Calculated properties

According to r²SCAN on a learned potential's geometries, one fluorine atom introduced into the amorphous W₄N structure (avg. across cells) (remark: an unconverged hop may be higher; a learned potential made the glass) has a mean hop length along the easiest spanning path of 1.8 angstrom.